Relaxed structures from a DFT study of the etch step (*O)Si(OH)3 + H2O(g) + H2O(g) → *OH + H2O(g) + Si(OH)4(g) (H2O breaking the last Si-O back bond, with a second H2O as the proton's relay; once the site has reacted with 2 H2O) on amorphous Si2N2O with 1.7 NH2, 3.4 OH and 3.4 NH per nm²

They can include metastable forms, forms that only their symmetry keeps from distorting, and reference structures, such as a clean host or a free molecule. Many lattices were held, and may come from another functional. Learned potentials proposed many of the starting structures, and made any amorphous part.

A slab (26 H, 38 N, 17 O and 34 Si atoms), relaxed in r2SCAN+rVV10 with the first 43 atoms held:
115
Lattice="10.922 0 0 0.0679 10.7905 0 0 0 27.5" pbc="T T F"
H 0.708 9.594 6
H 10.115 7.177 6.79
N 0.896 10.101 6.853
H 7.609 5.787 6.981
H 4.85 7.588 7.139
H 3.106 3.447 7.18
H 0.412 4.178 7.151
H 6.426 8.573 7.28
H 3.903 5.499 7.486
H 7.761 3.693 7.649
O 9.733 1.228 7.785
H 4.053 0.94 7.923
N 7.094 8.241 7.956
Si 10.594 10.637 7.956
N 2.712 3.195 8.079
Si 4.576 6.609 8.206
Si 7.427 6.565 8.23
Si 10.137 7.73 8.165
N 9.49 9.339 8.226
N 7.232 0.273 8.261
Si 1.631 9.395 8.302
H 3.095 9.39 8.338
N 7.762 3.069 8.437
Si 1.142 3.917 8.402
H 6.286 0.528 8.525
Si 8.35 1.501 8.583
N 0.922 7.84 8.628
Si 3.59 1.934 8.909
Si 7.85 9.495 8.861
N 6.018 6.035 9.082
N 8.939 6.819 9.06
N 0.775 10.541 9.269
N 3.588 7.161 9.469
O 0.424 2.97 9.571
N 1.164 5.246 9.554
Si 1.85 6.815 9.665
O 4.874 2.335 9.835
O 2.588 1.441 10.069
Si 8.107 3.356 10.133
N 8.503 1.684 10.305
N 9.365 4.446 10.44
Si 9.002 6.091 10.548
Si 0.161 4.258 10.594
Si 1.465 0.432 10.614
N 7.663 9.662 10.61
Si 6.159 5.456 10.715
N 6.69 3.826 10.951
Si 3.831 7.156 11.195
Si 7.778 0.538 11.254
Si 5.578 2.553 11.281
O 10.327 6.607 11.306
O 2.443 10.013 11.279
N 7.506 6.327 11.355
N 2.097 7.237 11.351
O 4.794 5.871 11.478
N 0.46 1.027 11.917
N 6.278 1.098 11.949
Si 1.797 8.754 12.073
N 0.131 9.089 12.1
O 4.389 8.357 12.152
O 4.602 3.277 12.3
Si 7.956 9.228 12.315
N 0.373 4.01 12.357
N 8.811 10.735 12.537
Si 10.397 7.629 12.578
Si 10.474 10.6 12.7
Si 0.839 2.42 12.89
Si 7.937 6.446 12.997
N 8.795 7.925 12.97
Si 5.906 0.209 13.435
N 2.446 2.324 13.376
N 6.62 9.369 13.402
Si 3.708 3.457 13.616
Si 10.635 5.048 13.714
N 8.885 5.184 13.701
N 0.305 6.704 13.738
N 2.309 8.627 13.726
Si 3.971 8.996 13.654
N 4.289 10.713 13.745
O 3.47 5.017 13.801
N 6.794 6.493 14.25
O 10.924 2.116 14.293
O 10.707 10.434 14.338
Si 3.251 1.192 14.419
H 3.159 5.486 14.624
O 6.576 1.03 14.692
Si 6.434 8.14 14.676
O 6.798 3.695 14.791
Si 1.397 7.572 14.762
N 4.346 2.482 14.915
Si 7.623 5.085 14.937
N 4.757 8.245 14.973
Si 0.353 0.835 15.235
H 4.336 7.356 15.23
N 0.201 4.55 15.301
Si 5.986 2.403 15.373
N 2.039 0.621 15.495
H 0.037 3.577 15.511
H 10.882 9.033 15.562
N 2.359 6.459 15.687
H 1.764 5.646 15.896
O 0.607 8.413 15.931
H 10.556 5.089 15.957
O 7.394 8.498 15.96
H 2.309 10.54 15.978
H 7.605 9.433 16.054
O 10.465 0.909 16.646
N 8.1 5.273 16.554
H 2.702 6.847 16.559
H 8.215 6.216 16.903
N 6.198 2.371 17.072
H 7.661 4.667 17.235
H 0.081 1.033 17.431
H 7.013 1.898 17.438
H 5.389 2.142 17.631

A slab (26 H, 38 N, 17 O and 34 Si atoms), relaxed in r2SCAN+rVV10 with the first 43 atoms held:
115
Lattice="10.922 0 0 0.0679 10.7905 0 0 0 27.5" pbc="T T F"
H 0.708 9.594 6
H 10.115 7.177 6.79
N 0.896 10.101 6.853
H 7.608 5.787 6.981
H 4.85 7.588 7.139
H 3.106 3.447 7.18
H 0.412 4.178 7.15
H 6.426 8.573 7.28
H 3.903 5.499 7.486
H 7.761 3.693 7.649
O 9.733 1.228 7.785
H 4.053 0.94 7.923
N 7.094 8.241 7.956
Si 10.594 10.637 7.956
N 2.712 3.195 8.079
Si 4.576 6.609 8.206
Si 7.427 6.565 8.23
Si 10.137 7.73 8.165
N 9.49 9.339 8.226
N 7.232 0.273 8.261
Si 1.631 9.395 8.302
H 3.095 9.39 8.338
N 7.762 3.068 8.436
Si 1.142 3.917 8.402
H 6.286 0.528 8.525
Si 8.35 1.5 8.583
N 0.922 7.84 8.628
Si 3.59 1.934 8.909
Si 7.85 9.495 8.861
N 6.018 6.035 9.082
N 8.939 6.819 9.06
N 0.775 10.541 9.269
N 3.588 7.161 9.469
O 0.424 2.97 9.571
N 1.164 5.246 9.554
Si 1.85 6.815 9.665
O 4.874 2.335 9.835
O 2.588 1.441 10.069
Si 8.107 3.356 10.133
N 8.503 1.684 10.304
N 9.365 4.446 10.44
Si 9.002 6.091 10.548
Si 0.161 4.258 10.594
Si 1.464 0.432 10.615
N 7.663 9.659 10.609
Si 6.163 5.461 10.72
N 6.687 3.829 10.951
Si 3.831 7.191 11.18
Si 7.783 0.535 11.257
Si 5.584 2.546 11.277
O 10.326 6.61 11.309
N 2.103 7.242 11.349
O 2.442 10.007 11.267
N 7.509 6.326 11.363
O 4.794 5.892 11.507
N 0.466 1.027 11.921
N 6.285 1.101 11.956
Si 1.793 8.759 12.078
N 0.129 9.088 12.104
O 4.398 8.366 12.151
O 4.597 3.287 12.28
N 0.376 4.017 12.342
Si 7.959 9.219 12.317
N 8.812 10.728 12.536
Si 10.407 7.623 12.593
Si 10.476 10.602 12.706
Si 0.826 2.433 12.895
Si 7.956 6.433 13.009
N 8.801 7.919 12.979
Si 5.9 0.195 13.433
N 2.433 2.34 13.395
H 4.205 5.512 13.419
N 6.615 9.354 13.392
Si 3.729 3.412 13.619
Si 10.662 5.049 13.731
N 8.9 5.168 13.715
N 0.332 6.706 13.746
N 2.314 8.63 13.722
Si 3.973 9.008 13.657
N 4.274 10.725 13.705
O 3.544 4.996 13.91
N 6.791 6.477 14.246
O 10.883 2.115 14.271
O 10.7 10.435 14.342
Si 3.242 1.18 14.419
O 6.573 0.984 14.711
Si 6.435 8.131 14.684
O 6.745 3.711 14.771
Si 1.417 7.589 14.794
N 4.37 2.444 14.893
Si 7.618 5.073 14.946
N 4.778 8.293 14.971
Si 0.335 0.851 15.231
N 0.339 4.483 15.227
Si 6.016 2.376 15.368
N 2.023 0.618 15.484
H 2.837 5.823 15.484
H 4.221 7.629 15.512
H 10.821 9.005 15.545
H 10.87 3.659 15.649
N 2.439 6.691 15.822
H 0.482 5.22 15.903
O 0.57 8.422 15.93
O 7.427 8.477 15.945
H 7.638 9.412 16.044
H 2.278 10.532 15.966
O 10.461 0.951 16.645
N 7.965 5.267 16.585
H 2.162 6.651 16.792
H 8.408 6.114 16.909
N 6.376 2.299 17.032
H 8.183 4.46 17.151
H 0.083 0.992 17.434
H 6.307 1.407 17.5
H 6.037 3.038 17.631

A slab (26 H, 38 N, 17 O and 34 Si atoms), relaxed in r2SCAN+rVV10 with the first 43 atoms held:
115
Lattice="10.922 0 0 0.0679 10.7905 0 0 0 27.5" pbc="T T F"
H 0.708 9.594 6
H 10.115 7.177 6.79
N 0.896 10.101 6.853
H 7.609 5.787 6.981
H 4.85 7.588 7.139
H 3.106 3.447 7.18
H 0.412 4.178 7.151
H 6.426 8.573 7.28
H 3.903 5.499 7.486
H 7.761 3.693 7.649
O 9.733 1.228 7.785
H 4.053 0.94 7.923
N 7.094 8.241 7.956
Si 10.594 10.637 7.956
N 2.712 3.195 8.079
Si 4.576 6.609 8.206
Si 7.427 6.565 8.23
Si 10.137 7.73 8.165
N 9.49 9.339 8.226
N 7.232 0.273 8.261
Si 1.631 9.395 8.302
H 3.095 9.39 8.338
N 7.762 3.069 8.437
Si 1.142 3.917 8.402
H 6.286 0.528 8.525
Si 8.35 1.501 8.583
N 0.922 7.84 8.628
Si 3.59 1.934 8.909
Si 7.85 9.495 8.861
N 6.018 6.035 9.082
N 8.939 6.819 9.06
N 0.775 10.541 9.269
N 3.588 7.161 9.469
O 0.424 2.97 9.571
N 1.164 5.246 9.554
Si 1.85 6.815 9.665
O 4.874 2.335 9.835
O 2.588 1.441 10.069
Si 8.107 3.356 10.133
N 8.503 1.684 10.305
N 9.365 4.446 10.44
Si 9.002 6.091 10.548
Si 0.161 4.258 10.594
Si 1.464 0.433 10.615
N 7.665 9.653 10.613
Si 6.16 5.457 10.717
N 6.685 3.825 10.953
Si 3.833 7.199 11.181
Si 7.784 0.528 11.252
Si 5.587 2.535 11.277
O 10.325 6.61 11.306
N 2.105 7.245 11.349
O 2.442 10.01 11.27
N 7.506 6.323 11.354
O 4.791 5.893 11.507
N 0.47 1.032 11.921
N 6.28 1.085 11.941
Si 1.791 8.761 12.079
N 0.126 9.09 12.091
O 4.398 8.373 12.157
O 4.615 3.266 12.303
N 0.38 4.02 12.344
Si 7.956 9.223 12.334
N 8.814 10.732 12.536
Si 10.402 7.628 12.584
Si 10.479 10.603 12.702
Si 0.827 2.435 12.899
Si 7.94 6.43 12.999
N 8.795 7.912 12.979
Si 5.906 0.207 13.44
N 2.432 2.349 13.419
H 4.213 5.504 13.389
N 6.623 9.363 13.426
Si 3.741 3.406 13.636
Si 10.658 5.062 13.731
N 8.895 5.161 13.703
N 0.331 6.715 13.734
N 2.31 8.637 13.723
Si 3.969 9.022 13.664
N 4.278 10.741 13.728
O 3.568 4.996 13.911
N 6.774 6.464 14.228
O 10.886 2.118 14.278
O 10.72 10.429 14.329
Si 3.234 1.187 14.455
O 6.599 1.061 14.658
Si 6.434 8.125 14.709
Si 1.407 7.595 14.794
N 4.359 2.458 14.935
O 6.699 3.787 14.959
Si 7.657 5.1 14.957
N 4.775 8.305 14.973
Si 0.322 0.846 15.243
N 0.203 4.572 15.296
Si 6.003 2.376 15.415
H 2.978 5.9 15.448
N 2.007 0.651 15.519
H 4.22 7.667 15.54
H 0.162 3.609 15.579
H 10.803 8.986 15.581
H 1.014 5.049 15.674
N 2.416 6.664 15.801
O 0.562 8.403 15.942
O 7.363 8.449 16.013
H 2.279 10.659 16.133
H 7.823 7.67 16.367
H 9.309 5.424 16.512
N 8.29 5.453 16.501
H 9.535 0.884 16.666
O 10.497 0.944 16.676
H 2.218 6.641 16.789
N 6.363 2.121 17.062
H 7.932 4.939 17.294
H 6.342 1.164 17.386
H 5.988 2.733 17.771

A slab (32 H, 38 N, 22 O and 35 Si atoms), relaxed in r2SCAN+rVV10 with the first 43 atoms held:
127
Lattice="10.922 0 0 0.0679 10.7905 0 0 0 27.5" pbc="T T F"
H 0.708 9.594 6
H 10.115 7.177 6.79
N 0.896 10.101 6.853
H 7.609 5.787 6.981
H 4.85 7.588 7.139
H 3.106 3.447 7.18
H 0.412 4.178 7.151
H 6.426 8.573 7.28
H 3.903 5.499 7.486
H 7.761 3.693 7.649
O 9.733 1.228 7.785
H 4.053 0.94 7.923
N 7.094 8.241 7.956
Si 10.594 10.637 7.956
N 2.712 3.195 8.079
Si 4.576 6.609 8.206
Si 7.427 6.565 8.23
Si 10.137 7.73 8.165
N 9.49 9.339 8.226
N 7.232 0.273 8.261
Si 1.631 9.395 8.302
H 3.095 9.39 8.338
N 7.762 3.069 8.437
Si 1.142 3.917 8.402
H 6.286 0.528 8.525
Si 8.35 1.501 8.583
N 0.922 7.84 8.628
Si 3.59 1.934 8.909
Si 7.85 9.495 8.861
N 6.018 6.035 9.082
N 8.939 6.819 9.06
N 0.775 10.541 9.269
N 3.588 7.161 9.469
O 0.424 2.97 9.571
N 1.164 5.246 9.554
Si 1.85 6.815 9.665
O 4.874 2.335 9.835
O 2.588 1.441 10.069
Si 8.107 3.356 10.133
N 8.503 1.684 10.305
N 9.365 4.446 10.44
Si 9.002 6.091 10.548
Si 0.161 4.258 10.594
Si 1.476 0.418 10.618
N 7.661 9.66 10.601
Si 6.158 5.453 10.714
N 6.687 3.827 10.949
Si 3.833 7.14 11.185
Si 7.774 0.541 11.253
Si 5.557 2.577 11.305
O 10.334 6.624 11.278
O 2.451 9.983 11.265
N 7.506 6.324 11.354
N 2.101 7.221 11.352
O 4.779 5.843 11.478
N 0.507 1.014 11.945
N 6.275 1.112 11.947
Si 1.813 8.736 12.085
O 4.415 8.31 12.153
N 0.154 9.088 12.157
N 0.39 4.011 12.34
Si 7.977 9.211 12.291
O 4.631 3.367 12.363
N 8.824 10.721 12.514
Si 10.41 7.614 12.572
Si 10.482 10.611 12.732
Si 0.878 2.433 12.898
Si 7.947 6.427 12.995
N 8.809 7.905 12.969
Si 5.91 0.172 13.404
N 2.483 2.385 13.422
N 6.633 9.325 13.352
Si 4.002 8.965 13.64
N 4.279 10.675 13.618
Si 10.627 5.023 13.707
N 8.886 5.156 13.701
N 0.331 6.66 13.694
N 2.352 8.556 13.734
Si 3.813 3.424 13.756
N 6.774 6.446 14.222
O 10.929 2.114 14.264
Si 3.282 1.126 14.359
O 10.64 10.464 14.386
O 3.674 4.875 14.47
Si 6.472 8.122 14.645
O 6.634 0.905 14.676
Si 1.373 7.544 14.739
O 6.903 3.555 14.763
N 4.446 2.291 14.879
Si 7.589 5.021 14.896
N 4.831 8.362 14.995
Si 0.354 0.868 15.242
N 0.1 4.495 15.295
N 2.041 0.557 15.393
Si 6.064 2.28 15.403
H 10.903 9.099 15.431
H 0.997 4.046 15.47
H 4.412 7.696 15.649
H 10.337 3.844 15.661
O 0.554 8.428 15.844
N 2.099 6.412 15.89
O 7.47 8.408 15.918
H 2.308 10.472 15.873
H 1.278 5.793 16.044
H 7.687 9.335 16.066
Si 3.655 5.128 16.152
H 4.747 9.811 16.501
O 5.035 4.222 16.628
N 7.818 5.31 16.567
O 10.602 1.028 16.706
H 5.847 4.733 16.774
H 8.18 6.23 16.803
H 2.162 6.947 16.758
O 2.526 4.175 16.882
O 4.245 6.523 16.915
N 6.382 1.894 17.045
H 5.084 0.383 17.137
H 2.511 1.272 17.148
H 8.265 4.599 17.132
O 4.436 10.507 17.106
H 7.248 1.409 17.244
H 0.323 1.201 17.416
H 2.814 3.392 17.377
H 5.08 6.411 17.378
H 6.156 2.572 17.756
O 2.302 1.629 18.036
H 2.832 1.068 18.615
